First-principles data

H-terminated Ge(110), neutral S atom on Ge's site, 1.36 nm² cell; r²SCAN+rVV10 (remark: this method missed its lab check); ΔE_seg (L6 → L4), <0 favourable 0.00 eV; segregation energy from the sixth layer to the top layer, with the top-layer site's H leaving as ½ H2 (negative if favorable) -1.21 eV